Calculated properties

Within DD-PBE0 on HSE06 geometries, Ga_Si–B_Si in diamond cubic elemental silicon (Fd-3m, no. 227) (charge -1, spin 1/2, about C3v symmetry, nucleus: Si with 4 Si at 2.36 to 2.37 Å, 6.08 Å from the atom with the most spin, mean of 3 alike) (remark: probably depends on the cell's size; the isotropic part lacks core polarization) is found to have a ²⁹Si Fermi contact term of -4.13 MHz and a b(²⁹Si) (A∥ = a + 2b) of -3.10 MHz.

Within r2SCAN on HSE06 geometries, Va_N–O_N in β-trisilicon tetranitride (charge +1, spin 1/2, on the N site with 3 Si at a mean 1.73 Å and the N site with 3 Si at a mean 1.74 Å, about Cs symmetry, nucleus: Si with 3 N at 1.71 Å, 2.51 Å from the atom with the most spin) (remark: this charge is never the stable one; the isotropic part lacks core polarization) is found to have a ²⁹Si Fermi contact term of -285 MHz and a b(²⁹Si) (A∥ = a + 2b) of -26.7 MHz.

Within PBEsol on HSE06 geometries, the point defect C_i in 3C-carborundum (F-43m, no. 216) (3C polytype, charge 0, spin 1, about D2d symmetry, nucleus: Si with 4 C at 1.85 to 1.89 Å, 4.37 Å from the atom with the most spin, mean of 8 alike) (remark: not a gapped ground state in this method; the isotropic part lacks core polarization) is found to have a ²⁹Si Fermi contact term of -7.17 MHz and a b(²⁹Si) (A∥ = a + 2b) of -0.70 MHz.